Simulation summary

* N on O's site with added F near the interface of amorphous SiO₂ on amorphous InGaZnO₄ (model 2), 6.4 Å into the amorphous InGaZnO4 from interface 1: HISS (remark: one site in one model; includes a wider rearrangement of the stack; an unsure charge correction; not checked against measurements) passivation reaction energy (negative if exothermic) exchanging atoms with F2 molecules (Fermi level at mid-gap of amorphous InGaZnO4) -1.58 eV, passivation reaction energy (negative if exothermic) from HF, releasing 1/2 H2 (Fermi level at mid-gap of amorphous InGaZnO4) 1.46 eV